Crystal	Symmetry	Theory	Result
CoNb3Se6	P6_322	r²SCAN	density 6.74 g/cm³; energy above competing phases 2 meV/atom; cohesive energy 4.85 eV/atom; states at Fermi level 0.39 per eV per atom
Ru5Rh4	R-3m	r2SCAN+rVV10	density 12.53 g/cm³; energy above competing phases 17 meV/atom; cohesive energy 6.29 eV/atom; states at Fermi level 1.01 per eV per atom
HfSiAs	P4/nmm	r²SCAN	density 8.82 g/cm³; energy above competing phases 23 meV/atom; states at Fermi level 0.30 per eV per atom
Mg2SnGeN4	Pmn2_1	r²SCAN	density 4.82 g/cm³; energy above competing phases 19 meV/atom; cohesive energy 4.31 eV/atom
Ag4TeSe5	Pm	r2SCAN+rVV10	density 6.86 g/cm³; energy above competing phases 55 meV/atom; cohesive energy 2.90 eV/atom; states at Fermi level 0.15 per eV per atom
Li6Cd3Tl	P2_1/m	r²SCAN	density 5.31 g/cm³; energy above competing phases 24 meV/atom; cohesive energy 1.72 eV/atom; states at Fermi level 0.29 per eV per atom
Sr3AlO4F	I4/mcm	r²SCAN	density 4.86 g/cm³; energy above competing phases -20 meV/atom; cohesive energy 5.71 eV/atom
TiWB2	Amm2	r²SCAN	density 10.27 g/cm³; energy above competing phases 11 meV/atom; cohesive energy 7.08 eV/atom; states at Fermi level 0.18 per eV per atom